{"formula": "tetragonal InBN2", "sg": "P-4m2", "case": "pressurized to 3 GPa", "xc": "HSE06", "calculated energy band gap [eV]": 2.04}
{"formula": "monoclinic PBiO5", "sg": "C2/c", "xc": "PBEsol", "enthalpy of formation [eV/atom]": -1.51}
{"formula": "tetragonal YZrBi", "sg": "P4/nmm", "xc": "HSE06", "incompressibility [GPa]": 81}
{"formula": "triclinic Cs3KAg4O4", "sg": "P1", "xc": "PBEsol", "incompressibility [GPa]": 22}
{"formula": "VNi", "sg": "P21/m", "case": "-0.8% uniaxial strain along [010]", "xc": "HSE12s", "density of states within about 0.2 eV of the Fermi energy [states/eV per atom]": 0.828, "average Fermi velocity [10⁵ m/s]": 3.711, "strain energy Es [meV/atom]": 0.564, "uniaxial stress (+ tensile, − compressive) [GPa]": -2.128}
{"formula": "epsilon-Bi2O3", "sg": "Pccn", "case": "+3% biaxial strain in the (100) plane, other dimensions held", "xc": "LDA", "strain energy Es [meV/atom]": 10.71, "average of the two in-plane principal stresses (tension taken as positive) [GPa]": 3.143}
{"formula": "tetragonal TaS", "sg": "I4_1md", "xc": "r2SCAN", "(ρλ)_ab [10⁻¹⁶ Ω m²]": 9.132, "ρ × λ parallel to the c axis [10⁻¹⁶ Ω m²]": 18.06}
{"formula": "tetragonal ScAg2In4", "sg": "P4/mmm", "xc": "PET-MAD-S 1.6 (machine-learned potential)", "enthalpy of formation [eV/atom]": -0.24}